compound; case; theory; remark; surface binding energy of the solute relative to an interstitial site in bulk Mo, negative for binding, at the most stable site on either fracture surface [eV]
bcc Mo Σ5 (210)[001] symmetrical tilt grain boundary with B impurity; one solute atom per 0.89 nm²; r2SCAN; not checked against measurements; -3.00